Crystal	Space group	Case	Method	Mean atomic volume [Å^3/atom]
rhombohedral Fe3 O6 Te1	R3	-	GGA-PBEsol	11
tetragonal yttrium scandium aluminum oxide Y2ScAlO6	P4/mmm	-	r²SCAN	11
orthorhombic hafnium titanium oxide HfTi3O8	Pmmm	-0.8% axial strain in the [010] direction	r²SCAN	11
monoclinic Ta-W compound Ta2W3	C2/m	-	MACE-MPA-0 (machine-learned potential)	17
tetragonal Br2 P1 Rb5	P4/mmm	-	PBE+D3(BJ)	50
tetragonal cadmium mercury telluride Cd2HgTe3	I-4m2	-	GGA-PBEsol	34
hexagonal strontium calcium oxide SrCaO2	P-6m2	-	PBE+D3	16
monoclinic indium gallium aluminum antimonide InGaAl2Sb4	Cm	-	PET-OMat-S (machine-learned potential)	32